Simulation summary

* Bi$_{3}$Cd$_{4}$Na (space group P4/mmm): HSE06 hybrid DFT N(E) within ~0.2 eV of E$_{F}$ 0.123 states/eV per atom
* Na2AgAuTe2 (space group P-6m2): DFT (PBEsol) N(E) within ~0.2 eV of E$_{F}$ 0.029 states/eV per atom, Hill shear modulus 12.44 GPa, Young's modulus E in the Hill approximation 33.23 GPa, single-crystal elastic constant C11 97.94 GPa, single-crystal elastic constant C12 66.64 GPa, single-crystal elastic constant C13 13.62 GPa
* SnCuNa$_{2}$Cl$_{6}$ (space group R3), at p = 2 GPa: r2SCAN meta-GGA N(E) within ~0.2 eV of E$_{F}$ 0.205 states/eV per atom
* GaAu$_{5}$P (space group P4/mmm): r2SCAN meta-GGA N(E) within ~0.2 eV of E$_{F}$ 0.324 states/eV per atom
* AlNi$_{2}$Co (space group P4/mmm), in the unit cell of CoNi$_{2}$Ga: AM05 N(E) within ~0.2 eV of E$_{F}$ 1.131 states/eV per atom, average Fermi velocity 2.067 10⁵ m/s, spin polarisation near the Fermi level -57.34 %, largest local magnetic moment (spin contribution) 1.027 Bohr magnetons
* Hg$_{4}$Au (space group I4/m): WC N(E) within ~0.2 eV of E$_{F}$ 0.331 states/eV per atom
* NiAu$_{5}$As (space group P4/mmm): r2SCAN meta-GGA N(E) within ~0.2 eV of E$_{F}$ 0.547 states/eV per atom, single-crystal elastic constant C11 148.5 GPa, single-crystal elastic constant C12 113.4 GPa, single-crystal elastic constant C13 118.4 GPa, single-crystal elastic constant C33 145.2 GPa
* Sn$_{2}$CuAuPd$_{4}$ (space group Pmmm), biaxially strained by -4.5% in the (001) plane, cell otherwise fixed: DFT-LDA N(E) within ~0.2 eV of E$_{F}$ 0.528 states/eV per atom, ΔE vs. the undeformed cell 86.85 meV/atom, mean biaxial stress (tension positive) -23.02 GPa